According to PET-OMAD-S (machine-learned potential), Hf3C2N (C2/m) (+1.5% biaxial strain in the (010) plane) has a volume of 12 Å³ per atom.
At the HSE06@PBE level, Ge2O3H2 (R-3) (+2.25% shear strain between [11-20] and [1-100]) shows a calculated smallest direct gap of 6.373 eV.